First-principles data

Formula & Space group & Method & Result \\
\hline
rhombohedral perovskite cesium germanium bromide & - & G₀W₀@r2SCAN & lowest direct r2SCAN+G0W0 bandgap 2.20 eV; difference between the direct and fundamental band gaps (G0W0 from r2SCAN) 0.00 eV \\
Br2CdGa2Ge2Te2 & P-3m1 & r2SCAN+D4 & mean atomic volume 28.5 Å^3/atom \\
HgICl & Pmc21 & PBE0 & electronic band gap at the PBE0 level 2.93 eV \\
intermetallic TaAu2 & P6/mmm & r²SCAN & theoretical density 18.59 g cm⁻³; energy above the convex hull of competing phases 43 meV atom⁻¹; cohesive energy (E_coh) 4.99 eV per atom; density of states at the Fermi level 0.27 per eV per atom \\